reaction SiH<sub>2</sub>F<sub>2</sub>(a) → SiH<sub>2</sub>F(a) + F(a) on IrSi(011), Si termination, b < a < c axis convention / rev-vdW-DF2 (remark: this method missed its lab check; the path may rise further; only an estimate, as no saddle converged) / activation barrier from the adsorbed reactant 0.50 eV / energy of the transition state relative to the gas-phase reactant 0.23 eV
the reaction SiH3N(CH3)2* → N(CH3)2* + SiH3* on Co/Si-terminated CoSi(100) / r2SCAN+rVV10//rev-vdW-DF2 (remark: the same calculation in rev-vdW-DF2 missed its lab check; it probably has a faster way to split; the slab's lower magnetic state isn't used) / activation barrier from the adsorbed reactant 1.12 eV / energy of the transition state relative to the gas-phase reactant -1.23 eV
reaction Al(N(CH3)2)(CH3)* → Al(N(CH3)2)* + CH3* on Al-terminated γ-TiAl(110) / optB88-vdW//rev-vdW-DF2 (remark: the same calculation in rev-vdW-DF2 missed its lab check; only an estimate, as no saddle converged) / activation barrier from the adsorbed reactant 0.90 eV
the reaction Al(hfac)* → Al* + hfac* on Ir(111), hfac: hexafluoroacetylacetonate / optB88-vdW//rev-vdW-DF2 (remark: the same calculation in rev-vdW-DF2 missed its lab check) / activation barrier from the adsorbed reactant 1.60 eV
*SiCl<sub>3</sub> → *SiCl<sub>2</sub> + *Cl on NiSi<sub>2</sub>(111) (Si-terminated) / rev-vdW-DF2 (remark: this method missed its lab check) / activation barrier from the adsorbed reactant 0.85 eV
loss of one H atom from adsorbed CH<sub>2</sub>C(CH<sub>2</sub>)NH<sub>2</sub> to the Cu(111) surface, leaving CH<sub>2</sub>C(CH<sub>2</sub>)NH* and H* / rev-vdW-DF2 (remark: this method missed its lab check) / activation barrier from the adsorbed reactant 1.44 eV
loss of one N atom from adsorbed CH<sub>3</sub>N to the Mo(111) surface, leaving CH<sub>3</sub>* and N* / rev-vdW-DF2 (remark: this method missed its lab check) / activation barrier from the adsorbed reactant 1.03 eV
breakdown of CCHC(C)CHCCHC already adsorbed on ruthenium (10-11) into CCHC(C)CHC* and CHC* / optB88-vdW//rev-vdW-DF2 (remark: the same calculation in rev-vdW-DF2 missed its lab check) / activation barrier from the adsorbed reactant 1.00 eV
CH<sub>3</sub>OH* → CH<sub>3</sub>* + OH* on Ni-terminated δ-Ni<sub>2</sub>Si(100) (lattice parameters b < a < c) / RPBE//rev-vdW-DF2 / activation barrier from the adsorbed reactant 1.54 eV / energy of the transition state relative to the gas-phase reactant 1.20 eV
dissociation of adsorbed CH<sub>3</sub>C(CH)CH<sub>2</sub> into adsorbed CH<sub>2</sub>C(CH)CH<sub>2</sub> and H on the Al/Rh-terminated RhAl(110) surface / rev-vdW-DF2 (remark: this method missed its lab check) / activation barrier from the adsorbed reactant 0.90 eV
CH<sub>3</sub>CCH* ⟶ CH<sub>2</sub>CCH* + H* dissociation on the mixed Ru/Si-terminated (110) facet of RuSi (CsCl type) / rev-vdW-DF2 (remark: this method missed its lab check) / activation barrier from the adsorbed reactant 0.69 eV / energy of the transition state relative to the gas-phase reactant -1.09 eV
the reaction Zn(C2H5)F* → Zn(C2H5)* + F* on Rh(111) / optB88-vdW//rev-vdW-DF2 (remark: the same calculation in rev-vdW-DF2 missed its lab check) / activation barrier from the adsorbed reactant 0.24 eV / energy of the transition state relative to the gas-phase reactant -1.13 eV